{"formula": "Cu2O(100) with 5.6 bridging OH per nm² (a model of copper's native oxide) versus amorphous SiO2 with 4.1 OH per nm²", "case": "initial uptake of pentakis(dimethylamido)tantalum with no inhibitor, precursor at 10 Pa", "xc": "transition-state theory on rev-vdW-DF2//r2SCAN+rVV10 (no better than guessing on published processes)", "remark": "this method missed its lab check on sticking probabilities; first steps on ideal surfaces, not a film's selectivity; one patch of a glass that a learned potential made; the slab has a lower form; this approach missed its lab check on selectivity", "log10 of the uptake rate on oxidised Cu over that on SiO₂ at 150 °C": -1.9, "log10 of the uptake rate on oxidised Cu over that on SiO₂ at 250 °C": -3.0, "log10 of the uptake rate on oxidised Cu over that on SiO₂ at 350 °C": -3.8}